Calculations on ordered Ba₀.₇₅Ca₀.₂₅Zn₂ in P3m1 with r²SCAN yield a g(E_F) of 0.50 per eV per atom.